α-quartz SiO2(0001) with 9.7 F per nm², surface F atom (bonded to Si; level with the surface's top heavy atom; one of 7 alike)
functional: HSE06 ΔSCF on r2SCAN+rVV10 geometries
remark: its lab check passed, but had no case like this
F 1s binding energy (referenced to the vacuum level, calibrated to one measured line): 693.44 eV